- BaCoSn₃ in No. 107: r2SCAN volume per atom 25.4 A^3/atom
- NiAu3Zn6 in P21/m: r2SCAN volume per atom 14.6 A^3/atom